Q: What does r²SCAN give for the TaN(111)/Al(111) contact (N-terminated rock-salt TaN, fcc Al) (bottom-up sequence, lattice matching 13:16 (surface cells), largest strain 0.4%, in-plane rotation of close-packed rows 14° per successive crystal) (remark: this method missed its lab check; an idealized interface; a layer is distorted or partly rebuilt; counted to the lower form of the bare face)?
A: The work of adhesion between TaN (bottom) and Al (top) is 1.56 J m-2.

Q: What does RPBE give for the C11b MoSi2(110) / 1 atomic plane of rock-salt TiN(001) / C11b MoSi2(110) junction (listed from the bottom up, matched at 6:12:6 surface cells, strained by up to 2.5%, each crystal's close-packed rows turned from the last one's by 3° then 3°) (remark: the same calculation in r2SCAN missed its lab check; an idealized interface; a layer is distorted or partly rebuilt)?
A: The W_adh (lower MoSi2/TiN interface) is 1.42 J m-2.